We ran HSE06 (partly with r²SCAN force constants) + T-matrix and Boltzmann transport on Si-site Ru in 4H-carborundum (4H polytype, hexagonal (h) Si site, charge +1, 1 unpaired electron, no free-carrier scattering, averaged over directions) (remark: the same calculation in r2SCAN missed its lab check on dopants that give free carriers; the defect's scattering is probably a little low; leaves out scattering by the defect's spin or reorientation; rough, as its electronic state depends on the k-points; the force constants are rough) and found that its critical defect concentration for a 10% drop in κL at room temperature is 1.2e+18 per cm³ and its critical defect concentration for a 50% drop in κL at room temperature is 4.1e+19 per cm³.
We ran r²SCAN + T-matrix and Boltzmann transport on In-site B in IGZO (ZnInGaO4) (space group R3m) (ordered model, charge +3, 1 unpaired electron, B relaxed off the site, no free-carrier scattering, averaged over directions) (remark: this method missed its lab check on dopants that give free carriers; the defect's scattering is probably a little low; leaves out scattering by the defect's spin or reorientation; the real, disordered material conducts heat much less well) and found that its critical defect concentration for a 10% drop in κL at room temperature is 1.2e+19 per cm³ and its critical defect concentration for a 50% drop in κL at room temperature is 1.9e+20 per cm³.